DFT results

Calculations on MgCo$_{2}$Ge$_{2}$ (space group No. 139) with DFT (r2SCAN) yield a mean Bader atomic volume of magnesium of 6.3 Å³, a mean Bader atomic volume of cobalt of 14.0 Å³ and a mean Bader atomic volume of germanium of 19.6 Å³. Calculations on hexagonal Co2Ge (space group P63/mmc) with DFT (r2SCAN) yield a mean Bader atomic volume of cobalt of 10.8 Å³ and a mean Bader atomic volume of germanium of 12.9 Å³. Calculations on Na$_{3}$CoGa$_{3}$O$_{8}$ (space group No. 166) with r2SCAN+U yield a mean Bader atomic volume of sodium of 7.8 Å³, a mean Bader atomic volume of cobalt of 6.8 Å³, a mean Bader atomic volume of gallium of 7.1 Å³ and a mean Bader atomic volume of oxygen of 13.5 Å³. With r2SCAN+rVV10, we obtain for K$_{2}$Ag$_{2}$SnSe$_{4}$ (space group No. 13) a mean Bader atomic volume of potassium of 22.0 Å³, a mean Bader atomic volume of silver of 22.2 Å³, a mean Bader atomic volume of tin of 20.2 Å³ and a mean Bader atomic volume of selenium of 34.7 Å³. With DFT (r2SCAN), we obtain for Mn$_{2}$Co$_{2}$GaGe (space group No. 26) a mean Bader atomic volume of manganese of 11.1 Å³, a mean Bader atomic volume of cobalt of 12.7 Å³, a mean Bader atomic volume of gallium of 13.5 Å³ and a mean Bader atomic volume of germanium of 15.1 Å³. Calculations on Ag$_{2}$Br$_{4}$Cl (space group No. 12) with r2SCAN+rVV10 yield a mean Bader atomic volume of silver of 19.0 Å³, a mean Bader atomic volume of bromine of 32.3 Å³ and a mean Bader atomic volume of chlorine of 25.2 Å³. With DFT (r2SCAN), we obtain for Sr4InSi3 (space group Pmm2) a mean Bader atomic volume of strontium of 22.0 Å³, a mean Bader atomic volume of indium of 40.5 Å³ and a mean Bader atomic volume of silicon of 37.0 Å³. With DFT (r2SCAN), we obtain for SrBiF$_{5}$ (space group No. 57) a mean Bader atomic volume of strontium of 16.1 Å³, a mean Bader atomic volume of bismuth of 19.3 Å³ and a mean Bader atomic volume of fluorine of 14.3 Å³. Calculations on FrLuZnTe$_{3}$ (space group No. 63) with r2SCAN+rVV10 yield a mean Bader atomic volume of francium of 43.2 Å³, a mean Bader atomic volume of lutetium of 15.7 Å³, a mean Bader atomic volume of zinc of 16.2 Å³ and a mean Bader atomic volume of tellurium of 45.9 Å³. With r2SCAN+rVV10, we obtain for KNa$_{2}$AgBr$_{4}$ (space group No. 63) a mean Bader atomic volume of potassium of 21.8 Å³, a mean Bader atomic volume of sodium of 9.8 Å³, a mean Bader atomic volume of silver of 22.7 Å³ and a mean Bader atomic volume of bromine of 40.9 Å³. With r2SCAN+rVV10, we obtain for TlErSe$_{2}$ (space group No. 166) a mean Bader atomic volume of thallium of 30.1 Å³, a mean Bader atomic volume of erbium of 15.6 Å³ and a mean Bader atomic volume of selenium of 32.9 Å³. With r2SCAN+rVV10, we obtain for Ta2Se9 (space group C2/c) a mean Bader atomic volume of tantalum of 13.1 Å³ and a mean Bader atomic volume of selenium of 28.4 Å³. With r2SCAN+U, we obtain for calcium chromite (space group No. 62) a mean Bader atomic volume of calcium of 10.5 Å³, a mean Bader atomic volume of chromium of 7.8 Å³ and a mean Bader atomic volume of oxygen of 11.4 Å³. Calculations on Pd$_{3}$AuP$_{8}$ (space group No. 148) with DFT (r2SCAN) yield a mean Bader atomic volume of palladium of 15.6 Å³, a mean Bader atomic volume of gold of 18.4 Å³ and a mean Bader atomic volume of phosphorus of 16.2 Å³. Calculations on SrPdAg$_{4}$ (space group No. 187) with DFT (r2SCAN) yield a mean Bader atomic volume of strontium of 19.7 Å³, a mean Bader atomic volume of palladium of 21.4 Å³ and a mean Bader atomic volume of silver of 21.0 Å³. Calculations on Tl2CeBr2Cl4 (space group C2/m) with r2SCAN+rVV10 yield a mean Bader atomic volume of thallium of 32.2 Å³, a mean Bader atomic volume of cerium of 17.6 Å³, a mean Bader atomic volume of bromine of 36.2 Å³ and a mean Bader atomic volume of chlorine of 31.1 Å³.